Calculated properties

[MACE-MPA-0 (machine-learned potential)] Ag₂AuCu₃Sn₂ [Pm, No. 6]: bulk modulus = 83 GPa